Within r²SCAN, Fe_{Ga} in TlSe-type InGaTe2 (1 in 8) (remark: doubtful) is found to have a net spin magnetic moment per cell of 5.004 μ_B. RhGa4 (P-421c, tetragonal) was studied in PBEsol, where its wavenumber of the lowest-lying optical phonon at the Brillouin zone centre (negative if imaginary) equals 18.02 1/cm. Within PBEsol, BiSb3Se6 (P21/m) (remark: without LO-TO splitting) is found to have a highest optical phonon frequency at Γ of 201 1/cm. Within r²SCAN, a (10-10)-oriented film of SrPtZn (about 12 Å thick (on the ordered crystal's own axes), with La for the outermost Sr) (remark: doubtful) is found to have an electronic DOS in a window of about ±0.2 eV centered on the Fermi energy of 0.424 states/eV per atom. scheelite scandium vanadate(101) surface (4.4 Å film) was studied in PBEsol, where its electron affinity χ equals 4.2 eV. LaAlNb2O8 (P2, monoclinic) was studied in PBEsol, where its calculated energy gap equals 3.2 eV. Pd_{Ni} in LaIr3Ni2 (P6/mmm, hexagonal) (1 in 12) was studied in optB88-vdW (remark: doubtful: it includes the strain energy of another functional's geometry), where its substitutional energy equals 0.3 eV. A neutral H interstitial in Nb7Rh (R-3m) (32-atom cell, Nb-rich) was studied in HSE06 (remark: doubtful: it includes the strain energy of another functional's geometry), where its E_form equals -0.4 eV. α-NaHg(001) surface (5.1 Å film) was studied in r2SCAN+D4 (remark: doubtful: it includes the strain energy of another functional's geometry), where its E_surf equals 0.4 J/m². In_{Bi} (next to 3 Bi and 3 Se) in SnBiSe (P3m1, trigonal) (1 in 8) was studied in r²SCAN (remark: doubtful: it includes the strain energy of another functional's geometry), where its substitutional energy equals 0.3 eV. Cs2PbSn2Te4(010) surface (C2/m, monoclinic) (6.6 Å film) was studied in HSE06, where its calculated direct band gap equals 1.552 eV. GaPbIO6 (P312) was studied in PBEsol (remark: without LO-TO splitting), where its highest optical phonon frequency at Γ equals 665 1/cm. A (11-20)-oriented film of HfTe (about 7 Å thick, with S for the outermost Te) was studied in rev-vdW-DF2, where its calculated energy gap equals 0.0 eV. Within r²SCAN, Cu_{Ca}⁰ in Ca2Cu3NiAs4 (P-4m2, tetragonal) (30-atom cell) is found to have an average displacement of first-nearest-neighbor atoms away from the defect site of -0.001 angstrom and a max. displacement of host atoms of 0.096 angstrom. As_{Se} in Mg2ZnSSe2 (Cmc21, orthorhombic) (1 in 16) was studied in PBEsol, where its net spin magnetic moment per cell equals 1 μ_B and its highest spin magnetic moment among all atomic sites equals 0.316 μ_B. Within r2SCAN+D3(BJ), TaAu4(110) surface (I4/mmm, tetragonal) (4.1 Å film) is found to have an E_surf of 1.8 J/m².